We ran DFT (PBEsol) on manganese monoarsenide [P6_3/mmc, #194] (at the lattice parameters of MnSb) and found that its calculated energy gap is 0.0 eV.

We ran MS2 on tetragonal perovskite barium titanium oxide (at 2.5 gigapascals) (remark: doubtful) and found that its hole effective mass mh* harmonically averaged over directions is 1.186 m0.

When HgPb2S3 [P-3m1, #164] is calculated with DFT-LDA (remark: doubtful: the gap is so narrow that the bands may be inverted), the me* is 0.15 m0.

When MgSnO2 [P4mm, #99] is calculated with PBE+D3(BJ), the calculated energy gap is 1.5 eV.

When CSi3 [P-4m2, #115] is calculated with GFN1-xTB (tight binding), the V/N is 16 Å³ per atom.

When ordered MoSe0.5Te1.5 [P3m1, #156] (biaxially strained by +1.5% in the (0001) plane) is calculated with PBE+D3(BJ) (remark: doubtful), the me* is 0.53 m0.

When a free-standing 2D crystal of PtSnS4 is calculated with HSE06 hybrid DFT, the calculated energy gap is 2.2 eV.

We ran DFT (PBE) on ordered Zr0.5Ti0.5Se2 [P-3m1, #164] (at the lattice parameters of ZrTiS4) and found that its DOS near EF (about ±0.2 eV) is 0.254 states/eV per atom.